Q: What does r²SCAN ΔSCF on r²SCAN+rVV10 geometries give for an O atom (bonded to H and C, and to Zn of the surface; donating an H bond to O) of intact adsorbed iPrOH on clean a-InGaZnO₄ slab (coverage = 0.86/nm2) (remark: not checked against measurements; one small patch, and a learned potential made the glass)?
A: The core-level O 1s binding-energy shift (relative to O bonded to H and C in gaseous iPrOH) is 0.20 eV, the initial-state part of the O 1s shift (relative to O bonded to H and C in gaseous iPrOH) is 2.21 eV and the final-state (screening) part of the O 1s shift (relative to O bonded to H and C in gaseous iPrOH) is -2.01 eV.